First-principles data

- SnSiSSe3, sheet: HSE06 (remark: doubtful) ionization potential 6.38 eV
- PbAsSe, sheet: r2SCAN+rVV10 ionization potential 6.00 eV
- Bi2SeTe2, sheet: r2SCAN (remark: doubtful) ionization potential 6.07 eV
- Ga3P3H2, sheet: PBE (remark: doubtful) ionization potential 3.56 eV
- In2SbAsSe3Te3, sheet: HSE06@PBE ionization potential 5.65 eV
- Sn2PtS4Se2, sheet, +0.8% biaxial strain in its plane: PBE ionization potential 6.33 eV
- GeS, sheet, uniaxially strained in-plane by +1.2%, normal to a shortest lattice vector: PBE ionization potential 4.58 eV
- Ga4Te2SeS, sheet, uniaxial strain of +2% parallel to the shortest primitive vector, no Poisson relaxation: HSE06@PBE (remark: doubtful) ionization potential 5.97 eV
- MoO3, sheet, +0.8% equibiaxial in-plane strain: TPSS ionization potential 8.62 eV
- ZrPI, sheet, +3% biaxial strain in its plane: HSE06@PBE (remark: doubtful) ionization potential 6.93 eV
- Zr2SSe3, sheet: rev-vdW-DF2 ionization potential 5.95 eV
- In4TeSeS2, sheet, uniaxially strained in-plane by +2%, normal to a shortest lattice vector: HSE06@PBE (remark: doubtful) ionization potential 6.28 eV
- TiSn2S6, sheet, -1.5% biaxial strain in its plane: LDA ionization potential 6.35 eV
- GaTe, sheet: PBE ionization potential 5.25 eV
- PtSe2, sheet, εyy = +4%, other strain components zero, y in-plane and ⊥ shortest lattice vector: LDA ionization potential 5.83 eV
- W2SSe3, sheet, uniaxially strained in-plane by +1.6%, normal to a shortest lattice vector: TPSS (remark: doubtful) ionization potential 5.45 eV
- BiBr3, sheet: PBE+D3 ionization potential 7.28 eV
- HfSn3S4Se4, sheet: revPBE (remark: doubtful) ionization potential 5.97 eV
- In2SeS, sheet: PBE+D3 (remark: doubtful) ionization potential 6.14 eV
- AsSbSTe2, sheet, +3.2% equibiaxial in-plane strain: RPBE (remark: doubtful) ionization potential 5.75 eV
- ZrSSe, sheet: HSE06 (remark: doubtful) ionization potential 6.21 eV
- CaPb3I8, sheet: r2SCAN+rVV10 ionization potential 6.65 eV
- GeSb2Te4, sheet, uniaxial strain εxx = +2%, x ∥ shortest lattice vector: rSCAN (remark: doubtful) ionization potential 4.78 eV
- GaCl3, sheet: HSE06 ionization potential 8.90 eV
- WMoSe4, sheet, keeping the WMoS4 lattice: PBEsol ionization potential 5.11 eV
- CdSeMoO6, sheet, -3% biaxial strain in its plane: PBEsol ionization potential 8.53 eV
- Ge2SiP3, sheet, +4.5% equibiaxial in-plane strain: PBE+D3(BJ) ionization potential 5.58 eV
- HfO2, sheet: RPBE+SOC ionization potential 7.77 eV
- ScAsSe2Te, sheet: r2SCAN (remark: doubtful) ionization potential 6.65 eV
- TiPt2S2Se4, sheet: PBEsol (remark: doubtful) ionization potential 5.47 eV
- WO2, sheet: LDA ionization potential 6.67 eV
- ZrSnS4, sheet, +0.5% equibiaxial in-plane strain: LDA ionization potential 6.68 eV